First-principles data

third transition state in the aqueous cleavage of the Al-O bond of Al(OH)2(H2O)-OSi(OH)3 (a cluster model of a silicate of Al) by HF2⁻ with NH4⁺, 3 further explicit waters, etchant at 1 mol/L, its parts already together, a path on which the metal first binds the new group; at this point: H transfer
functional: ωB97M-V/SMD//B3LYP-D4
WBI(Al–O_leaving): 0.34
partial charge on the central Al from IAO population analysis: 1.51 e
q_IAO(leaving O): -0.98 e

Si* on Mo(321)
functional: RPBE//rev-vdW-DF2
remark: the same calculation in rev-vdW-DF2 missed its lab check
formation energy relative to SiH₄(g) and H₂(g): -1.51 eV